When N at a vacancy trap on the Ti sublattice of Ti₅Si₃ (P6₃/mcm) (the lowest of the inequivalent Ti sites, N next to 5 Ti, including the vacancy's formation, N taken from NH3 with release of H2, removed Ti referred to the pure element) is calculated with r2SCAN+rVV10 on rescaled r2SCAN geometries (remark: not checked against measurements; a site further from the vacancy may bind it more), the solution energy without ZPE correction is 1.04 eV and the solution energy with zero-point vibrational energy (ZPVE) evaluated at the r2SCAN level is 0.60 eV.
When germanium diffusing by the vacancy mechanism in ZrC (Fm-3m) (on C's site, paired with a vacancy of C) is calculated with RPBE on r2SCAN geometries (remark: not checked against measurements; activation energies built on it missed their lab check), the barrier to long-range 3D migration is 2.75 eV and the highest saddle-point energy for solute jumps, relative to the most stable solute–vacancy pair is 2.75 eV.